Calculations on a DyOCl(001) slab (space group P4/nmm, No. 129) with r2SCAN+rVV10 yield a surface energy σ of 0.3 J m⁻².

Calculations on InNi2Zr2Sb (space group P-4m2, No. 115) with DFT (LDA) yield a net magnetic moment μ of 0.0 Bohr magnetons per atom.

With DFT (r2SCAN), we obtain for Pt2AlSi (space group Pmn21) a ΔHf of -0.9 eV per atom.

Calculations on the (100) surface of Ti2ReGa5 (space group P4/mmm) (another cut) with DFT (r2SCAN) yield an electron work function of 4.2 eV.

With DFT (r2SCAN), we obtain for Sr3Nb4O12 (space group Pmma) a density of 5.37 g/cc, an energy above the lowest-energy combination of other phases of -1 meV per atom, a cohesion energy of 6.56 eV per atom and a DOS(EF) of 0.22 per eV per atom.

With DFT (r2SCAN), we obtain for Ca12Si3O20H4 (space group P-4, No. 81) a density of 3.12 g/cc, an energy above the lowest-energy combination of other phases of 41 meV per atom and a cohesion energy of 5.62 eV per atom.

Calculations on Sc2KO2N (space group P-3m1, No. 164) with r2SCAN+rVV10 yield a bulk modulus B0 of 137 GPa.

Calculations on zinc-site lithium (Li_Zn) in V8Al9Zn14CuN32 (space group P1, No. 1) with the study of a defect (r2SCAN, against HSE06's band edges, with one trapped carrier's self-interaction removed) yield a defect formation energy E_f (EF at midgap, most favorable chemical potentials) of 0.47 eV.

Calculations on a Cu2KH3P2O8F2(001) slab (space group C2/m, No. 12) (a different cut) with DFT (r2SCAN) yield a surface energy σ of 0.8 J m⁻².

Calculations on Ba4Na2O5 (space group R-3m, No. 166) with G₀W₀@r2SCAN yield a quasi-particle gap from single-shot GW of 4.59 eV.

With DFT (r2SCAN), we obtain for CsSc6Se8 (space group P2/m) a surface energy of the most stable facet and termination of 0.18 J m⁻² and an electron work function for the energetically most favorable surface orientation and termination of 0.90 eV.

With r2SCAN+rVV10, we obtain for V5Sn12S22 (space group P-1, No. 2) a cell volume per atom of 21 Å³/atom.